We ran r2SCAN+U on Ba5Ti4TaO15 (space group Cmmm) and found that its enthalpy of formation is -3.40 eV per atom.

When Tl2Ni2TeO6 (space group C2/m) is calculated with r2SCAN+U, the enthalpy of formation is -1.14 eV per atom.

When double perovskite Ca2NiOsO6 is calculated with r2SCAN+U, the enthalpy of formation is -2.17 eV per atom.

We ran r2SCAN meta-GGA on Sc2ZrInB (space group P4/mmm) and found that its enthalpy of formation is -0.53 eV per atom.

We ran r2SCAN meta-GGA on NdAu3Al7 (space group R-3c) and found that its enthalpy of formation is -0.57 eV per atom.

When Sc4CSb2N (space group P-3m1) is calculated with r2SCAN meta-GGA, the enthalpy of formation is -1.14 eV per atom.

We ran r2SCAN meta-GGA on Zr7Ir3 (space group P63mc) and found that its enthalpy of formation is -0.66 eV per atom.

We ran r2SCAN meta-GGA on Ba2CaWN4 (space group Pbca) and found that its enthalpy of formation is -1.21 eV per atom.